Computed values

Formula & Case & Functional & Remark & Result \\
\hline
V_O defect in the interface region of a-Al$_2$O$_3$ on a-InGa$_3$Zn$_2$O$_8$ & within non-crystalline Al$_2$O$_3$, 1.2 Å from interface no. 1 & TASK & one site in one model; a metastable level in HSE06; includes a wider rearrangement of the stack; the same calculation in HSE06 missed its lab check & thermodynamic charge-state transition energy (+1/0) measured from the valence band top of amorphous InGa$_3$Zn$_2$O$_8$ 1.98 eV \\
V_O defect in the interface region of a-HfO$_2$ on a-InGa$_3$Zn$_2$O$_8$ & at a depth of 2.0 Å in amorphous HfO$_2$ from interface 2, 3-fold coordinated by Hf & DFT-HSE06 & one site in one model; one charge is only metastable; not converged with the cell's size; a lower structure may be missing; this method missed its lab check & thermodynamic charge-state transition energy (+2/+1) measured from the valence band top of amorphous InGa$_3$Zn$_2$O$_8$ 3.91 eV; E$_C$ − E$_t$ (+2/+1, a-InGa$_3$Zn$_2$O$_8$) -1.05 eV; thermodynamic charge-state transition energy (+2/+1) measured from the valence band top of amorphous HfO$_2$ 3.83 eV; E$_C$ − E$_t$ (+2/+1, a-HfO$_2$) 1.72 eV \\